Computed values

With r²SCAN on r²SCAN+rVV10 geometries, we obtain for the reaction Si-H + HBr → Si-Br + H2 of one molecule with one Si-H bond in amorphous SiCN:H dielectric whose H atomic fraction is 39% (represented by Si36N22C28H54) (at one 1.49 Å bond picked as typical, with the attacked Si bonded to 2 H and 2 C, and the leaving H to 1 Si) (remark: not checked against measurements; the glass is a bond-switching model) an insertion energy of the intact molecule from the gas phase to a site beside the bond in the empty glass of -0.08 eV.
Calculations on the reaction Si-H + H2 → Si-H + H2 of one molecule with one Si-H bond in non-crystalline SiC hydrogenated to 42 at.% H (cell formula Si40C44H60) (at one 1.5 Å bond picked for a low product, with the attacked Si bonded to 1 H and 3 C, and the leaving H to 1 Si) with rev-vdW-DF2 on r²SCAN+rVV10 geometries (remark: not checked against measurements; the glass is a bond-switching model) yield an insertion energy of the intact molecule from the gas phase to a site beside the bond in the empty glass of -0.09 eV.
Calculations on the reaction Si-O + HF → Si-F + H-O of one molecule with one Si-O bond in a-SiOₓ (x = 1.75, Si40O70 model) (at one 1.63 Å bond picked for a low transition state, with the attacked Si bonded to 4 O, and the leaving O to 2 Si at an angle of 119° to the bond) with r²SCAN+rVV10 (remark: not checked against measurements; the glass is a bond-switching model) yield an insertion energy of the intact molecule from the gas phase to a site beside the bond in the empty glass of -0.40 eV.
With r²SCAN on r²SCAN+rVV10 geometries, we obtain for the reaction Si-CH3 + HF → Si-F + CH4 of one molecule with one Si-CH3 bond in porous organosilicate glass (SiCOH) with two methyl groups to three Si (modelled as Si27C18O45H54) (at one 1.84 Å bond picked for a low transition state, with the attacked Si bonded to O at 1.62, O at 1.62, O at 1.63 and C at 1.84 Å, and the leaving C to H at 1.09, H at 1.09, H at 1.10 and Si at 1.84 Å at angles of 110°, 111° and 111° to the bond) (remark: not checked against measurements; the glass is a bond-switching model) an insertion energy of the intact molecule from the gas phase to a site beside the bond in the empty glass of -0.39 eV.
With r²SCAN on r²SCAN+rVV10 geometries, we obtain for the reaction Si-O + NH3 → Si-NH2 + H-O of one molecule with one Si-O bond in borophosphosilicate glass with three B and two P to 14 Si (modelled as Si28B6P4O75) (at one 1.65 Å bond picked for a low product, with the attacked Si bonded to 4 O, and the leaving O to 1 P and 1 Si at an angle of 137° to the bond) (remark: not checked against measurements; the glass is a bond-switching model) an insertion energy of the intact molecule from the gas phase to a site beside the bond in the empty glass of -0.06 eV.
With r²SCAN+rVV10, we obtain for the reaction Si-N + HF → Si-F + H-N of one molecule with one Si-N bond in Hf2Si2O5N2 in non-crystalline form (at one 1.7 Å bond picked as typical, with the attacked Si bonded to 2 O and 2 N, and the leaving N to 3 Si at angles of 122° and 123° to the bond) (remark: not checked against measurements; a learned potential made the glass; other bonds change too; the search is unsure in glasses with a metal) an insertion energy of the intact molecule from the gas phase to a site beside the bond in the empty glass of -0.89 eV.
With rev-vdW-DF2 on r²SCAN+rVV10 geometries, we obtain for the reaction La-O + NH3 → La-NH2 + H-O of one molecule with one La-O bond in LaAlO3 in non-crystalline form (at one 2.79 Å bond picked for a low transition state, with the attacked La bonded to 6 O, and the leaving O to 4 La at angles of 87°, 127° and 130° to the bond) (remark: not checked against measurements; a learned potential made the glass; other bonds change too; the search is unsure in glasses with a metal) an insertion energy of the intact molecule from the gas phase to a site beside the bond in the empty glass of -0.72 eV.
With PBE0-D3(BJ) on r²SCAN+rVV10 geometries, we obtain for the reaction Si-N + NH3 → Si-NH2 + H-N of one molecule with one Si-N bond in Si2N2O in non-crystalline form (at one 1.76 Å bond picked for a low transition state, with the attacked Si bonded to 2 O and 2 N, and the leaving N to 3 Si at angles of 116° and 130° to the bond) (remark: not checked against measurements; a learned potential made the glass) an insertion energy of the intact molecule from the gas phase to a site beside the bond in the empty glass of -0.31 eV.
With rev-vdW-DF2 on r²SCAN+rVV10 geometries, we obtain for the reaction Si-H + H2 → Si-H + H2 of one molecule with one Si-H bond in a-Si:H supercell of composition H12Si108 (hydrogen atomic fraction 10%) (at one 1.5 Å bond picked for a low product, with the attacked Si bonded to 1 H and 3 Si, and the leaving H to 1 Si) (remark: not checked against measurements; a learned potential made the glass; some cells of the glass have a lower form; counted from a lower form of the glass) an insertion energy of the intact molecule from the gas phase to a site beside the bond in the empty glass of -0.15 eV.
With r²SCAN on r²SCAN+rVV10 geometries, we obtain for the reaction Si-O + H2 → Si-H + H-O of one molecule with one Si-O bond in non-crystalline SiO2 with 1 mol of OH per 6 mol of Si (simulation cell Si36O75H6) (at one 1.64 Å bond picked for a low transition state, with the attacked Si bonded to 4 O, and the leaving O to 2 Si at an angle of 120° to the bond) (remark: not checked against measurements; the glass is a bond-switching model) an insertion energy of the intact molecule from the gas phase to a site beside the bond in the empty glass of -0.04 eV.
With PBE0-D3(BJ) on r²SCAN+rVV10 geometries, we obtain for the reaction P=O + NH3 → P(NH2)-OH of one molecule with one P=O bond in phosphosilicate glass (PSG) with P:Si = 1:8 (Si32P4O74 model) (at one 1.45 Å bond picked as typical, with the attacked P bonded to 4 O, and the double bond's O to 1 P) (remark: not checked against measurements; the glass is a bond-switching model) an insertion energy of the intact molecule from the gas phase to a site beside the bond in the empty glass of -0.41 eV.
With r²SCAN on r²SCAN+rVV10 geometries, we obtain for the reaction Si-C + H2 → Si-H + H-C of one molecule with one Si-C bond in amorphous SiOCN with 11 at.% H (Si40O40N18C10H14 model) (at one 1.99 Å bond picked for a low transition state, with the attacked Si bonded to 2 O, 1 N and 1 C, and the leaving C to 4 Si at angles of 101°, 109° and 119° to the bond) (remark: not checked against measurements; the glass is a bond-switching model) an insertion energy of the intact molecule from the gas phase to a site beside the bond in the empty glass of -0.05 eV.
Calculations on the reaction B-C + NH3 → B-NH2 + H-C of one molecule with one B-C bond in amorphous SiBCN with 8% H (modelled as Si28B24N54C8H10) (at one 1.72 Å bond picked for a low transition state, with the attacked B bonded to 1 N and 2 C, and the leaving C to 4 B at angles of 87°, 109° and 119° to the bond) with rev-vdW-DF2 on r²SCAN+rVV10 geometries (remark: not checked against measurements; the glass is a bond-switching model; this glass's gap and easiest reactions may be those of defects) yield an insertion energy of the intact molecule from the gas phase to a site beside the bond in the empty glass of -1.21 eV.
With r²SCAN on r²SCAN+rVV10 geometries, we obtain for the reaction Si-CH3 + HCl → Si-Cl + CH4 of one molecule with one Si-CH3 bond in low-k organosilicate glass (SiCOH) with a 1:1 CH3:Si ratio (Si22C22O33H66 supercell) (at one 1.84 Å bond picked as typical, with the attacked Si bonded to 3 O and 1 C, and the leaving C to 3 H and 1 Si at angles of 110°, 111° and 112° to the bond) (remark: not checked against measurements; the glass is a bond-switching model) an insertion energy of the intact molecule from the gas phase to a site beside the bond in the empty glass of -0.20 eV.
With r²SCAN+rVV10, we obtain for the reaction B-N + HF → B-F + H-N of one molecule with one B-N bond in a-BN (sp²) (at one 1.46 Å bond picked for a low transition state, with the attacked B bonded to 3 N, and the leaving N to 3 B at angles of 95° and 139° to the bond) (remark: not checked against measurements; the glass is a bond-switching model) an insertion energy of the intact molecule from the gas phase to a site beside the bond in the empty glass of -0.68 eV.
Calculations on the reaction Al-O + H2O → Al-OH + H-O of one molecule with one Al-O bond in amorphous HfAl2O5 (at one 1.77 Å bond picked as typical, with the attacked Al bonded to 4 O, and the leaving O to 2 Al and 1 Hf at angles of 113° and 142° to the bond) with r²SCAN+rVV10 (remark: not checked against measurements; a learned potential made the glass; other bonds change too; the search is unsure in glasses with a metal) yield an insertion energy of the intact molecule from the gas phase to a site beside the bond in the empty glass of 0.31 eV.
Calculations on the reaction Si-CH3 + H2 → Si-H + CH4 of one molecule with one Si-CH3 bond in organosilicate glass (SiCOH) with one methyl group to three Si (modelled as Si30C10O55H30) (at one 1.83 Å bond picked for a low transition state, with the attacked Si bonded to 3 O and 1 C, and the leaving C to 3 H and 1 Si at angles of 107°, 112° and 113° to the bond) with r²SCAN+rVV10 (remark: not checked against measurements; the glass is a bond-switching model) yield an insertion energy of the intact molecule from the gas phase to a site beside the bond in the empty glass of -0.08 eV.
With r²SCAN+rVV10, we obtain for the reaction Si-O + HF → Si-F + H-O of one molecule with one Si-O bond in amorphous SiO2 of low density (at one 1.62 Å bond picked as typical, with the attacked Si bonded to 4 O, and the leaving O to 2 Si at an angle of 125° to the bond) (remark: not checked against measurements; the glass is a bond-switching model) an insertion energy of the intact molecule from the gas phase to a site beside the bond in the empty glass of -0.16 eV.
With rev-vdW-DF2 on r²SCAN+rVV10 geometries, we obtain for the reaction Hf-O + NH3 → Hf-NH2 + H-O of one molecule with one Hf-O bond in amorphous HfO2 (at one 2.2 Å bond picked as typical, with the attacked Hf bonded to 6 O, and the leaving O to 4 Hf at angles of 99°, 102° and 105° to the bond) (remark: not checked against measurements; a learned potential made the glass; other bonds change too; the search is unsure in glasses with a metal) an insertion energy of the intact molecule from the gas phase to a site beside the bond in the empty glass of -0.37 eV.
With PBE0-D3(BJ) on r²SCAN+rVV10 geometries, we obtain for the reaction Si-O + HF → Si-F + H-O of one molecule with one Si-O bond in fluorosilicate glass (SiOF) with 7% F (modelled as Si36F8O68) (at one 1.62 Å bond picked for a low transition state, with the attacked Si bonded to 1 F and 3 O, and the leaving O to 2 Si at an angle of 122° to the bond) (remark: not checked against measurements; the glass is a bond-switching model) an insertion energy of the intact molecule from the gas phase to a site beside the bond in the empty glass of -0.31 eV.
Calculations on the reaction Si-O + HF → Si-F + H-O of one molecule with one Si-O bond in Si4O5N2 in non-crystalline form (at one 1.59 Å bond picked as typical, with the attacked Si bonded to 4 O, and the leaving O to 2 Si at an angle of 128° to the bond) with rev-vdW-DF2 on r²SCAN+rVV10 geometries (remark: not checked against measurements; a learned potential made the glass) yield an insertion energy of the intact molecule from the gas phase to a site beside the bond in the empty glass of -0.33 eV.
Calculations on the reaction Si-C + H2 → Si-H + H-C of one molecule with one Si-C bond in OSG network (SiCOH) of composition Si32C16O48H32 whose bridging units are 25% CH2 (at one 1.87 Å bond picked for a low product, with the attacked Si bonded to 2 O and 2 C, and the leaving C to 2 H and 2 Si at angles of 107°, 111° and 116° to the bond) with r²SCAN+rVV10 (remark: not checked against measurements; the glass is a bond-switching model) yield an insertion energy of the intact molecule from the gas phase to a site beside the bond in the empty glass of -0.12 eV.
Calculations on the reaction Si-O + H2O → Si-OH + H-O of one molecule with one Si-O bond in amorphous CaMgSi2O6 (at one 1.62 Å bond picked as typical, with the attacked Si bonded to 4 O, and the leaving O to 1 Si and 2 Ca at angles of 94° and 108° to the bond) with r²SCAN on r²SCAN+rVV10 geometries (remark: not checked against measurements; a learned potential made the glass; other bonds change too; the search is unsure in glasses with a metal) yield an insertion energy of the intact molecule from the gas phase to a site beside the bond in the empty glass of 0.14 eV.
With PBE0-D3(BJ) on r²SCAN+rVV10 geometries, we obtain for the reaction Si-H + H2O → Si-OH + H2 of one molecule with one Si-H bond in hydrogenated amorphous silicon carbonitride (SiCN:H) with 21% H (modelled as Si46N32C26H28) (at one 1.49 Å bond picked for a low transition state, with the attacked Si bonded to 1 H, 1 N and 2 C, and the leaving H to 1 Si) (remark: not checked against measurements; the glass is a bond-switching model; this glass's gap and easiest reactions may be those of defects) an insertion energy of the intact molecule from the gas phase to a site beside the bond in the empty glass of -0.82 eV.
Calculations on the reaction Zn-O + H2O → Zn-OH + H-O of one molecule with one Zn-O bond in amorphous Zn2SiO4 (at one 2.09 Å bond picked for a low product, with the attacked Zn bonded to 4 O, and the leaving O to 1 Si and 2 Zn at angles of 97° and 137° to the bond) with r²SCAN on r²SCAN+rVV10 geometries (remark: not checked against measurements; a learned potential made the glass; the search is unsure in glasses with a metal) yield an insertion energy of the intact molecule from the gas phase to a site beside the bond in the empty glass of -0.86 eV.
With r²SCAN on r²SCAN+rVV10 geometries, we obtain for the reaction Si-O + H2O → Si-OH + H-O of one molecule with one Si-O bond in Na2Si2O5 in non-crystalline form (at one 1.58 Å bond picked as typical, with the attacked Si bonded to 4 O, and the leaving O to 1 Si and 3 Na at angles of 92°, 108° and 132° to the bond) (remark: not checked against measurements; a learned potential made the glass; other bonds change too; the search is unsure in glasses with a metal) an insertion energy of the intact molecule from the gas phase to a site beside the bond in the empty glass of 0.32 eV.
With r²SCAN on r²SCAN+rVV10 geometries, we obtain for the reaction Si-N + CH3OH → Si-OCH3 + H-N of one molecule with one Si-N bond in amorphous SiN:H containing 20 at.% hydrogen (modeled as Si44N62H26) (at one 1.79 Å bond picked for a low transition state and for a low product, with the attacked Si bonded to 1 H and 3 N, and the leaving N to 1 H and 2 Si at angles of 109° and 136° to the bond) (remark: not checked against measurements; the glass is a bond-switching model; includes a lasting rearrangement of the glass) an insertion energy of the intact molecule from the gas phase to a site beside the bond in the empty glass of 0.55 eV.
With r²SCAN+rVV10, we obtain for the reaction Nb-O + H2O → Nb-OH + H-O of one molecule with one Nb-O bond in amorphous Nb2O5 (at one 1.86 Å bond picked for a low transition state and for a low product, with the attacked Nb bonded to 5 O, and the leaving O to 2 Nb at an angle of 110° to the bond) (remark: not checked against measurements; a learned potential made the glass; other bonds change too; the search is unsure in glasses with a metal; counted from a lower form of the glass) an insertion energy of the intact molecule from the gas phase to a site beside the bond in the empty glass of -1.14 eV.
With r²SCAN+rVV10, we obtain for the reaction Si-O + H2 → Si-H + H-O of one molecule with one Si-O bond in amorphous HfSiO4 (at one 1.6 Å bond picked for a low product, with the attacked Si bonded to 4 O, and the leaving O to 2 Si at an angle of 130° to the bond) (remark: not checked against measurements; a learned potential made the glass; the search is unsure in glasses with a metal) an insertion energy of the intact molecule from the gas phase to a site beside the bond in the empty glass of -0.06 eV.
Calculations on the reaction Ge-O + H2 → Ge-H + H-O of one molecule with one Ge-O bond in GeO2 in non-crystalline form (at one 1.75 Å bond picked as typical, with the attacked Ge bonded to 4 O, and the leaving O to 2 Ge at an angle of 132° to the bond) with r²SCAN+rVV10 (remark: not checked against measurements; a learned potential made the glass) yield an insertion energy of the intact molecule from the gas phase to a site beside the bond in the empty glass of -0.08 eV.
Calculations on the reaction Si-C + NH3 → Si-NH2 + H-C of one molecule with one Si-C bond in amorphous silicon oxycarbide with 9% C and no H (modelled as Si42C10O64) (at one 2.05 Å bond picked for a low transition state, with the attacked Si bonded to 2 O and 2 C, and the leaving C to 4 Si at angles of 100°, 101° and 113° to the bond) with r²SCAN on r²SCAN+rVV10 geometries (remark: not checked against measurements; the glass is a bond-switching model) yield an insertion energy of the intact molecule from the gas phase to a site beside the bond in the empty glass of -0.44 eV.
With r²SCAN on r²SCAN+rVV10 geometries, we obtain for the reaction Al-N + H2 → Al-H + H-N of one molecule with one Al-N bond in AlN in non-crystalline form (at one 1.79 Å bond picked for a low product, with the attacked Al bonded to 4 N, and the leaving N to 3 Al at angles of 107° and 136° to the bond) (remark: not checked against measurements; a learned potential made the glass; the search is unsure in glasses with a metal) an insertion energy of the intact molecule from the gas phase to a site beside the bond in the empty glass of 1.34 eV.